Computed values

compound  case  method  remark  result
a-HfO2 with an OH site density of 6.7 sites/nm²  reaction [C6H6N]* + GaCl3 → Cl* + [C6H6N]GaCl2 at a full inhibitor layer of aniline (bound by aniline + OH* → C6H6N* + H2O; 4.2 per nm²), at a gas pressure of 10 Pa, in a 1.19 nm² simulation cell  transition-state theory on optB88-vdW//r2SCAN+rVV10  not checked against measurements; from a constrained structure, not a true saddle; in the adsorbed product the ligand only bridges to the surface; one patch of a glass that a learned potential made; the top may be a constrained point on the way into the layer; with estimated vibrations  log10 of the backward rate constant (s⁻¹) at 250 °C 2.6
clean TiN (100) facet  H2 adsorbed on a full inhibitor layer of 1,3-dimethylimidazol-2-ylidene (bound by IMe → C5H7N2* + ½ H2; 3.4 per nm²), 1.78 nm² of surface per supercell  RPBE//r2SCAN+rVV10  r2SCAN+rVV10 missed its lab check on layers' densities and losses  molecular ΔE_ads (negative for binding) 0.03 eV
methylated amorphous SiO2 (a model of SiOCH), with 2.8 Si-CH3 and 1.4 OH per nm², carrying the product of O-H* + Ru(EtCp)(NC4H4) → O-Ru(EtCp)* + pyrrole  reaction Ru(EtCp)* + H2 → RuH* + EtCpH, 1.45 nm² of surface per supercell  HSE06-D3(BJ)//r2SCAN+rVV10  not checked against measurements; one patch of a glass that a learned potential made; the reference surface relaxed to a lower form; the slab may have a lower form  reaction energy from the separated reactants to the separated products 3.02 eV; annealed-surface reaction energy, separated reactants to separated products 2.88 eV